First-principles data

the reaction CH2C(O)CHC(CH2)O* → CH2C(O)CHC(CH)O* + H* on Mo(321) was studied in harmonic transition-state theory on optB88-vdW//rev-vdW-DF2 (remark: the same calculation in rev-vdW-DF2 missed its lab check on barriers), where its log10 k_fwd (s⁻¹) at 200 °C equals 8.3, its log10 k_fwd (s⁻¹) at 300 °C equals 9.1, its log10 k_fwd (s⁻¹) at 400 °C equals 9.6 and its 300 °C reverse rate constant per site at unit coverages, log10(k/s⁻¹) equals 2.2.
SiCl(CH3)3* → Si(CH3)3* + Cl* on Ru(0001) was studied in harmonic transition-state theory on rev-vdW-DF2 (remark: this method missed its lab check on barriers), where its log10 k_fwd (s⁻¹) at 200 °C equals 6.3, its log10 k_fwd (s⁻¹) at 300 °C equals 7.3, its log10 k_fwd (s⁻¹) at 400 °C equals 8.0, its 300 °C reverse rate constant per site at unit coverages, log10(k/s⁻¹) equals -2.3 and its log10 of the reaction probability per gas-surface collision at 300 °C equals -2.8.
the reaction [CH3][N]1[Si]2[N]([CH3])[C]12[CH3]* → cyclo[C(CH3)N(CH3)SiN(CH3)]* on Ir(111) was studied in harmonic transition-state theory on rev-vdW-DF2 (remark: this method missed its lab check on barriers; an earlier saddle may be higher; further bonds break past the saddle), where its log10 k_fwd (s⁻¹) at 200 °C equals -1.0, its log10 k_fwd (s⁻¹) at 300 °C equals 0.7, its log10 k_fwd (s⁻¹) at 400 °C equals 1.9 and its log10(k_rev/s⁻¹) at 300 °C equals 7.9.
Al(CH3CH(CH2)CH3)(Cp)* → Al(Cp)* + CH3CH(CH2)CH3* on Al/Sc-terminated Al3Sc(111) was studied in harmonic transition-state theory on RPBE//rev-vdW-DF2, where its log10 k_fwd (s⁻¹) at 200 °C equals 5.3, its log10 k_fwd (s⁻¹) at 300 °C equals 6.6, its log10 k_fwd (s⁻¹) at 400 °C equals 7.5 and its 300 °C reverse rate constant per site at unit coverages, log10(k/s⁻¹) equals 3.8.
the elementary step *IrF6 + *SiI3 → *IrF5 + *SiFI3 on the Si-terminated (011) surface of IrSi (b < a < c setting) was studied in harmonic transition-state theory on rev-vdW-DF2 (remark: this method missed its lab check on barriers; only an estimate, as no saddle converged), where its log10(k_f/s⁻¹) at 200 °C, per site at unit coverages equals -23.3, its log10(k_f/s⁻¹) at 300 °C, per site at unit coverages equals -16.9, its log10(k_f/s⁻¹) at 400 °C, per site at unit coverages equals -12.3 and its 300 °C reverse rate constant per site at unit coverages, log10(k/s⁻¹) equals -24.6.
the reaction cyclo[CH2CHCHCHCHCH]* → C6H6* + H* on Si-terminated Mo3Si(110) was studied in harmonic transition-state theory on rev-vdW-DF2 (remark: this method missed its lab check on barriers), where its log10 k_fwd (s⁻¹) at 200 °C equals 3.5, its log10 k_fwd (s⁻¹) at 300 °C equals 5.5, its log10 k_fwd (s⁻¹) at 400 °C equals 6.9 and its 300 °C reverse rate constant per site at unit coverages, log10(k/s⁻¹) equals 6.2.
Within harmonic transition-state theory on r²SCAN+rVV10//rev-vdW-DF2, SiCl2OC(CH3)(CHC(CH3)(O))(a) fragmentation to acac(a) + SiCl2(a) on (111)-oriented NiSi2 with a terminating layer of Si (acac: acetylacetonate) (remark: the same calculation in rev-vdW-DF2 missed its lab check on barriers) is found to have a log10 k_fwd (s⁻¹) at 200 °C of -4.3, a log10 k_fwd (s⁻¹) at 300 °C of -1.0, a log10 k_fwd (s⁻¹) at 400 °C of 1.3 and a 300 °C reverse rate constant per site at unit coverages, log10(k/s⁻¹) of 6.5.
Within harmonic transition-state theory on rev-vdW-DF2, the reaction CH* → C* + H* on Rh(111) precovered with 6.0 I per nm² (1.01 nm² cell) (remark: this method missed its lab check on clean surfaces' barriers) is found to have a log10 k_fwd (s⁻¹) at 200 °C of 0.0, a log10 k_fwd (s⁻¹) at 300 °C of 2.3, a log10 k_fwd (s⁻¹) at 400 °C of 4.0 and a 300 °C reverse rate constant per site at unit coverages, log10(k/s⁻¹) of 7.6.
Within harmonic transition-state theory on rev-vdW-DF2, the reaction C2H2* → 2 CH* on Al-terminated γ-TiAl(110) (remark: this method missed its lab check on barriers) is found to have a log10 k_fwd (s⁻¹) at 200 °C of 10.6, a log10 k_fwd (s⁻¹) at 300 °C of 11.1, a log10 k_fwd (s⁻¹) at 400 °C of 11.5, a 300 °C reverse rate constant per site at unit coverages, log10(k/s⁻¹) of 5.8 and a log10 of the reaction probability per gas-surface collision at 300 °C of 0.0.
Within harmonic transition-state theory on optB88-vdW//rev-vdW-DF2, the surface reaction SiHCH3* → SiCH3* + H* on the Si-terminated PtSi(011) surface (axes b < a < c) (remark: the same calculation in rev-vdW-DF2 missed its lab check on barriers) is found to have a log10 k_fwd (s⁻¹) at 200 °C of 8.5, a log10 k_fwd (s⁻¹) at 300 °C of 9.3, a log10 k_fwd (s⁻¹) at 400 °C of 9.8 and a 300 °C reverse rate constant per site at unit coverages, log10(k/s⁻¹) of 5.5.
Al-to-Ta transfer of CH3CH(CH2)CH3 on Al-terminated Al3Ta(110) (Al(CH3CH(CH2)CH3)3I* + TaI4* → Al(CH3CH(CH2)CH3)2I* + Ta(CH3CH(CH2)CH3)I4*) was studied in harmonic transition-state theory on rev-vdW-DF2 (remark: this method missed its lab check on barriers; a lower path, on which other bonds change too, may exist; further bonds break past the saddle), where its log10(k_f/s⁻¹) at 200 °C, per site at unit coverages equals -13.7, its log10(k_f/s⁻¹) at 300 °C, per site at unit coverages equals -9.2, its log10(k_f/s⁻¹) at 400 °C, per site at unit coverages equals -6.0 and its 300 °C reverse rate constant per site at unit coverages, log10(k/s⁻¹) equals -2.1.
Within harmonic transition-state theory on optB88-vdW//rev-vdW-DF2, HCl_ads → Cl_ads + H_ads on RuAl(100), Al-terminated (remark: the same calculation in rev-vdW-DF2 missed its lab check on barriers; no saddle was found on the path) is found to have a log10 k_fwd (s⁻¹) at 200 °C of 12.0, a log10 k_fwd (s⁻¹) at 300 °C of 12.4, a log10 k_fwd (s⁻¹) at 400 °C of 12.7, a 300 °C reverse rate constant per site at unit coverages, log10(k/s⁻¹) of -4.2 and a log10 of the reaction probability per gas-surface collision at 300 °C of -0.1.
the reaction Ti(N(CH3)2)2Cl* → Ti(N(CH3)2)2* + Cl* on Si-terminated C49-TiSi2(021) (axes a < c < b) was studied in harmonic transition-state theory on rev-vdW-DF2 (remark: this method missed its lab check on barriers), where its log10 k_fwd (s⁻¹) at 200 °C equals 8.1, its log10 k_fwd (s⁻¹) at 300 °C equals 9.1, its log10 k_fwd (s⁻¹) at 400 °C equals 9.9 and its 300 °C reverse rate constant per site at unit coverages, log10(k/s⁻¹) equals 7.7.
Within harmonic transition-state theory on optB88-vdW//rev-vdW-DF2, splitting of Al(CH3)3* into co-products Al(CH3)2* and CH3* on the (111) face of copper (remark: the same calculation in rev-vdW-DF2 missed its lab check on barriers; only an estimate, as no saddle converged) is found to have a log10 k_fwd (s⁻¹) at 200 °C of 9.9, a log10 k_fwd (s⁻¹) at 300 °C of 10.5, a log10 k_fwd (s⁻¹) at 400 °C of 10.8, a 300 °C reverse rate constant per site at unit coverages, log10(k/s⁻¹) of 11.5 and a log10 of the reaction probability per gas-surface collision at 300 °C of 0.0.
the reaction CCN* → C2* + N* on Al-terminated θ-CuAl2(001) was studied in harmonic transition-state theory on optB88-vdW//rev-vdW-DF2 (remark: the same calculation in rev-vdW-DF2 missed its lab check on barriers), where its log10 k_fwd (s⁻¹) at 200 °C equals -5.2, its log10 k_fwd (s⁻¹) at 300 °C equals -2.0, its log10 k_fwd (s⁻¹) at 400 °C equals 0.2 and its 300 °C reverse rate constant per site at unit coverages, log10(k/s⁻¹) equals -4.2.
the reaction Si2Cl6* → SiCl2SiCl3* + Cl* on Ni-terminated δ-Ni2Si(100) (axes b < a < c) was studied in harmonic transition-state theory on rev-vdW-DF2 (remark: this method missed its lab check on barriers; the saddle is mainly another motion than the bond's breaking), where its log10 k_fwd (s⁻¹) at 200 °C equals 9.5, its log10 k_fwd (s⁻¹) at 300 °C equals 10.0, its log10 k_fwd (s⁻¹) at 400 °C equals 10.3 and its log10 of the reaction probability per gas-surface collision at 300 °C equals 0.0.
CH2NH* dissociation to CH2N* + H* over the hexagonal MoSi2(10-11) surface with Si termination was studied in harmonic transition-state theory on optB88-vdW//rev-vdW-DF2 (remark: the same calculation in rev-vdW-DF2 missed its lab check on barriers), where its log10 k_fwd (s⁻¹) at 200 °C equals 1.8, its log10 k_fwd (s⁻¹) at 300 °C equals 3.9, its log10 k_fwd (s⁻¹) at 400 °C equals 5.4, its 300 °C reverse rate constant per site at unit coverages, log10(k/s⁻¹) equals 3.8 and its log10 of the reaction probability per gas-surface collision at 300 °C equals 0.0.